Simulation summary

Crystal  Space group  Case  Method  Result
Cs2IBr5  P21/m  -  r2SCAN+rVV10  ΔHf -1.12 eV atom⁻¹
CaMoO3  Imma  double counting: following, kelvin: 600  PBEsol+DMFT at 600 K, paramagnetic  DMFT spectral gap in the paramagnetic state 0.0 eV; DMFT mass enhancement 2.0; Sommerfeld parameter γ per f.u. in dynamical mean-field theory (DMFT) 14.0 mJ/(mol K²); largest long-lived local moment along one axis in paramagnetic DMFT 0.9 μ_B; highest DMFT-calculated instantaneous local moment along the quantization axis 1.89 μ_B
CsKSbCl6  P-1  -  HSEsol  ΔHf -1.46 eV atom⁻¹
MnTa2O5F2  #15  -  r2SCAN+U  lower of the donor d fraction at the top of the valence band and the acceptor d fraction at the bottom of the conduction band 53 %